Computed values

PBEsol predicts that diffusion of the interstitial H along the (114)[1-10] symmetric tilt grain boundary in C11b MoSi2 (remark: not checked against measurements) has an E_seg relative to the same defect in bulk MoSi₂ (negative = bound) of -0.85 eV.